Task: estimate the r²SCAN+rVV10 shifted to the HSE06 gap result for ZnRb₂Br₄ in P2₁/c.
Answer: long-wavelength index of refraction 1.72, high-frequency dielectric constant 2.96, RI at 589 nm 1.75, optical birefringence (λ → ∞) 0.016, birefringence value (Δn) at λ = 589 nm 0.017 and Abbe value 35